DFT results

Task: estimate the r2SCAN+rVV10 result for RbAg5Se3 in P4/nbm, tetragonal.
Answer: D_calc 7.15 g cm⁻³, energy above the lowest-energy combination of other phases -2 meV atom⁻¹, energy of cohesion 3.14 eV atom⁻¹ and density of states at the Fermi level 0.06 per eV per atom